compound; case; functional; remark; optical band gap widening [eV]; optical effective mass of the valence-band holes [m0]; unscreened free-carrier plasma energy [eV]
F-43m ZnTe containing 5.6×10²⁰ cm⁻³ of Sb_Te defects (3.12% of Te sites); non-SOC calculation, ordered array of charge-neutral dopants, undoped r2SCAN+rVV10 cell parameters; r²SCAN; the same calculation in HSE06 missed its lab check; 0.178; 0.527; 1.21